First-principles data

When Sr6Au5Sn (Immm) is calculated with r2SCAN meta-GGA, the average atomic basin volume of strontium from Bader analysis is 19.8 Å³, the average atomic basin volume of gold from Bader analysis is 36.6 Å³ and the average atomic basin volume of tin from Bader analysis is 41.6 Å³.

We ran r²SCAN+rVV10 on CrCuFr₂Se₄ (Fddd) and found that its average atomic basin volume of francium from Bader analysis is 42.4 Å³, its average atomic basin volume of copper from Bader analysis is 14.4 Å³, its average atomic basin volume of chromium from Bader analysis is 11.3 Å³ and its average atomic basin volume of selenium from Bader analysis is 36.8 Å³.

When RhSb₂ (Pnnm) is calculated with r2SCAN meta-GGA, the average atomic basin volume of rhodium from Bader analysis is 19.0 Å³ and the average atomic basin volume of antimony from Bader analysis is 23.9 Å³.

We ran r2SCAN meta-GGA on Sr6Au5As (Immm) and found that its average atomic basin volume of strontium from Bader analysis is 19.5 Å³, its average atomic basin volume of gold from Bader analysis is 35.6 Å³ and its average atomic basin volume of arsenic from Bader analysis is 37.5 Å³.